Task: estimate the r2SCAN + T-matrix and Boltzmann transport result for V on Si's site in 4H-SiC in P63mc (4H polytype, quasi-cubic (k) Si site, charge -1, 2 unpaired electrons, no free-carrier scattering, 1e20 defects/cm³, averaged over directions) (remark: this method missed its lab check on dopants that give free carriers; the defect's scattering is probably a little low; leaves out scattering by the defect's spin or reorientation).
Answer: 200 K lattice thermal conductivity 393 W/(m·K), 400 K lattice thermal conductivity 156 W/(m·K) and 600 K lattice thermal conductivity 103 W/(m·K)

Task: estimate the PBEsol (partly with r2SCAN force constants) + T-matrix and Boltzmann transport result for an Au atom occupying a Mg lattice site in MgO (magnesium oxide) (1 × 10^20 defects per cm^3, each with charge +1 and 2 unpaired electrons, no phonon scattering by free carriers) (remark: the same calculation in r2SCAN missed its lab check on dopants that give free carriers; the defect's scattering is probably a little low; leaves out scattering by the defect's spin or reorientation).
Answer: 200 K lattice thermal conductivity 49.7 W/(m·K), 400 K lattice thermal conductivity 29.2 W/(m·K) and 600 K lattice thermal conductivity 19.7 W/(m·K)

Q: What does HSE06 (partly with r2SCAN force constants) + T-matrix and Boltzmann transport give for a Pt atom occupying an In lattice site in InP (indium phosphide) (-1 charge state, 1 × 10²⁰ defects per cm³, excluding phonon scattering by free carriers) (remark: the same calculation in r2SCAN missed its lab check on dopants that give free carriers; the defect's scattering is probably a little low; rough, as its electronic state depends on the k-points; the force constants are rough)?
A: The 200 K lattice thermal conductivity is 28.2 W/(m·K), the 400 K lattice thermal conductivity is 16.7 W/(m·K) and the 600 K lattice thermal conductivity is 12.1 W/(m·K).

Q: What does PBEsol (partly with r2SCAN force constants) + T-matrix and Boltzmann transport give for a Ba atom occupying a Ga lattice site in GaAs (gallium arsenide) (charge state -1, off-center Ba, free-carrier scattering neglected, defect concentration 1×10²⁰ cm⁻³) (remark: the same calculation in r2SCAN missed its lab check on dopants that give free carriers; the defect's scattering is probably a little low; from a small supercell, whose images affect the defect strongly; rough, as an atom is too loosely held to be harmonic)?
A: The 200 K lattice thermal conductivity is 14.3 W/(m·K), the 400 K lattice thermal conductivity is 9.76 W/(m·K) and the 600 K lattice thermal conductivity is 7.46 W/(m·K).

Q: What does HSE06 (partly with r2SCAN force constants) + T-matrix and Boltzmann transport give for an In atom occupying a Si lattice site in zincblende Ge0.5Si0.5 in F-43m (ordered cell, defect charge -1, defect density 1e20 cm⁻³, scattering by free carriers not included) (remark: the same calculation in r2SCAN missed its lab check on dopants that give free carriers; the real, disordered material conducts heat much less well)?
A: The 200 K lattice thermal conductivity is 69.8 W/(m·K), the 400 K lattice thermal conductivity is 40.6 W/(m·K) and the 600 K lattice thermal conductivity is 30.4 W/(m·K).

Task: estimate the HSE06 (partly with r2SCAN force constants) + T-matrix and Boltzmann transport result for interstitial Fe in ZnInGaO4 (indium gallium zinc oxide) in R3m (ordered cell, q = +3, 5 unpaired spins, no phonon-electron scattering, n_def = 1e20 cm⁻³, isotropic average) (remark: the same calculation in r2SCAN missed its lab check on dopants that give free carriers; the defect's scattering is probably a little low; leaves out scattering by the defect's spin or reorientation; the real, disordered material conducts heat much less well).
Answer: 200 K lattice thermal conductivity 25.0 W/(m·K), 400 K lattice thermal conductivity 12.5 W/(m·K) and 600 K lattice thermal conductivity 8.56 W/(m·K)

Task: estimate the HSE06 (partly with r2SCAN force constants) + T-matrix and Boltzmann transport result for a Sr atom occupying an Al lattice site in alpha-alumina in R-3c (charge state -1, off-center Sr, free-carrier scattering neglected, defect concentration 1×10²⁰ cm⁻³, directionally averaged) (remark: the same calculation in r2SCAN missed its lab check on dopants that give free carriers; the defect's scattering is probably a little low).
Answer: 200 K lattice thermal conductivity 42.5 W/(m·K), 400 K lattice thermal conductivity 20.0 W/(m·K) and 600 K lattice thermal conductivity 13.8 W/(m·K)

Task: estimate the HSE06 (partly with r2SCAN force constants) + T-matrix and Boltzmann transport result for a vanadium atom occupying an Al lattice site in AlN (aluminum nitride) (charge state 0, 2 unpaired spins, defect concentration 1e20 cm⁻³, isotropic average) (remark: the same calculation in r2SCAN missed its lab check; leaves out scattering by the defect's spin or reorientation).
Answer: 200 K lattice thermal conductivity 309 W/(m·K), 400 K lattice thermal conductivity 144 W/(m·K) and 600 K lattice thermal conductivity 96.6 W/(m·K)

Q: What does r2SCAN + T-matrix and Boltzmann transport give for Ta at a substitutional site in Si (silicon) (charge state +1, off-center Ta, free-carrier scattering neglected, defect concentration 1×10²⁰ cm⁻³) (remark: this method missed its lab check on dopants that give free carriers)?
A: The 200 K lattice thermal conductivity is 61.0 W/(m·K), the 400 K lattice thermal conductivity is 38.6 W/(m·K) and the 600 K lattice thermal conductivity is 29.5 W/(m·K).

Q: What does r2SCAN + T-matrix and Boltzmann transport give for interstitial Si in cubic BAs in F-43m (charge +2, no free-carrier scattering, 1e20 defects/cm³) (remark: this method missed its lab check on dopants that give free carriers)?
A: The 200 K lattice thermal conductivity is 201 W/(m·K), the 400 K lattice thermal conductivity is 107 W/(m·K) and the 600 K lattice thermal conductivity is 81.0 W/(m·K).

Q: What does PBEsol (partly with r2SCAN force constants) + T-matrix and Boltzmann transport give for interstitial H in cubic boron nitride (+1 charge state, 1 × 10²⁰ defects per cm³, excluding phonon scattering by free carriers) (remark: the same calculation in r2SCAN missed its lab check on dopants that give free carriers; the defect's scattering is probably a little low; from a small supercell, whose images affect the defect strongly; rough, as an atom is too loosely held to be harmonic)?
A: The 200 K lattice thermal conductivity is 692 W/(m·K), the 400 K lattice thermal conductivity is 406 W/(m·K) and the 600 K lattice thermal conductivity is 328 W/(m·K).